Formula	Space group	Case	Functional	Work function [eV]
orthorhombic MnFeGa intermetallic	#62	(201) surface	r²SCAN	4.10
rhombohedral tin telluride (Sn2Te5)	#166	(0001) surface	r²SCAN	4.90
tetragonal hafnium zirconium silicide (HfZr2Si2)	#127	(211) surface	r²SCAN	3.77
LaMg3Ir	P21/m	(10-4) surface	r²SCAN	3.49
Pd4Cu3Al2	I4/mmm	(109) surface	r²SCAN	4.81
orthorhombic hafnium oxide (Hf2O)	#58	(100) surface	r²SCAN	4.34
hexagonal zirconium iron silicide (Zr2Fe3Si)	#194	(11-22) surface	r²SCAN	3.81
Sc3PtSi3	Pnma	(101) surface	r²SCAN	3.63
tetragonal RuBe4 intermetallic	#87	(211) surface	r²SCAN	4.23
rhombohedral Hf2MoAl3 intermetallic	#166	(11-23) surface	r²SCAN	4.18
Zintl phase NaTl	-	(331) surface	r²SCAN	2.94
orthorhombic Ag3Te2S	#63	(100) surface	r2SCAN+rVV10	5.39